Within DFT-r2SCAN, a complex of a substitutional silicon impurity at the gallium site and a substitutional silicon impurity at the gallium site (Si_Ga–Si_Ga) in β-gallium oxide [C2/m, #12] is found to have a relative energy of the most stable configuration found at 4.34 Å separation (q = +2, closest pair set to zero) of -0.10 eV.
Within DFT-r2SCAN, a complex of gallium on a lattice site and carbon on a lattice site (Ga_Si–C_Si) in diamond cubic silicon [Fd-3m, #227] is found to have a relative energy of the most stable configuration found at 3.85 Å separation (q = -1, closest pair set to zero) of 0.28 eV, a relative energy of the most stable configuration found at 4.52 Å separation (q = -1, closest pair set to zero) of 0.37 eV and a relative energy of the most stable configuration found at 5.45 Å separation (q = -1, closest pair set to zero) of 0.34 eV.
Within DFT-r2SCAN, a complex of a substitutional calcium impurity at the hafnium site and a substitutional aluminum impurity at the hafnium site (Ca_Hf–Al_Hf) in monoclinic hafnium oxide [P21/c, #14] is found to have a relative energy of the most stable configuration found at 4.54 Å separation (q = -3, closest pair set to zero) of 0.24 eV.
Within DFT-r2SCAN, B on Ga's site next to In on Ga's site in zinc-blende GaAs [F-43m] is found to have a relative energy of the most stable configuration found at 5.67 Å separation (q = 0, closest pair set to zero) of 0.05 eV.
A complex of a substitutional cadmium impurity at the gallium site and a substitutional carbon impurity at the nitrogen site (Cd_Ga–C_N) in wurtzite gallium nitride was studied in DFT-r2SCAN, where its relative energy of the most stable configuration found at 3.23 Å separation (q = -2, closest pair set to zero) equals -0.58 eV, its relative energy of the most stable configuration found at 3.73 Å separation (q = -2, closest pair set to zero) equals -0.56 eV, its relative energy of the most stable configuration found at 3.74 Å separation (q = -2, closest pair set to zero) equals -0.54 eV and its relative energy of the most stable configuration found at 4.54 Å separation (q = -2, closest pair set to zero) equals -0.51 eV.
O on C's site next to Sc on Si's site in 4H-SiC [P63mc] was studied in DFT-r2SCAN, where its relative energy of the most stable configuration found at 3.61 Å separation (q = +1, closest pair set to zero) equals 1.70 eV.
F on O's site next to Sr on Zr's site in monoclinic ZrO2 [P21/c] was studied in DFT-r2SCAN, where its relative energy of the most stable configuration found at 3.61 Å separation (q = -1, closest pair set to zero) equals 0.48 eV, its relative energy of the most stable configuration found at 3.75 Å separation (q = -1, closest pair set to zero) equals 0.57 eV, its relative energy of the most stable configuration found at 3.96 Å separation (q = -1, closest pair set to zero) equals 0.52 eV, its relative energy of the most stable configuration found at 4.31 Å separation (q = -1, closest pair set to zero) equals 0.54 eV, its relative energy of the most stable configuration found at 4.57 Å separation (q = -1, closest pair set to zero) equals 0.54 eV and its relative energy of the most stable configuration found at 4.81 Å separation (q = -1, closest pair set to zero) equals 0.48 eV.
Within DFT-r2SCAN, a complex of a substitutional silicon impurity at the aluminum site and a substitutional silicon impurity at the aluminum site (Si_Al–Si_Al) in sapphire (alumina) is found to have a relative energy of the most stable configuration found at 3.85 Å separation (q = +2, closest pair set to zero) of -0.11 eV.
A complex of a substitutional lithium impurity at the aluminum site and a substitutional carbon impurity at the nitrogen site (Li_Al–C_N) in w-aluminum nitride was studied in DFT-r2SCAN (remark: C_N–Li_Al can rearrange into a lower defect), where its relative energy of the most stable configuration found at 3.08 Å separation (q = -3, closest pair set to zero) equals -0.64 eV, its relative energy of the most stable configuration found at 3.64 Å separation (q = -3, closest pair set to zero) equals -0.79 eV and its relative energy of the most stable configuration found at 4.37 Å separation (q = -3, closest pair set to zero) equals -0.85 eV.
Within DFT-r2SCAN, a complex of a zinc vacancy defect and a substitutional fluorine impurity at the oxygen site (Vac_Zn–F_O) in zincite (zinc oxide) is found to have a relative energy of the most stable configuration found at 3.23 Å separation (q = -1, closest pair set to zero) of 0.85 eV, a relative energy of the most stable configuration found at 3.79 Å separation (q = -1, closest pair set to zero) of 0.85 eV and a relative energy of the most stable configuration found at 4.57 Å separation (q = -1, closest pair set to zero) of 0.84 eV.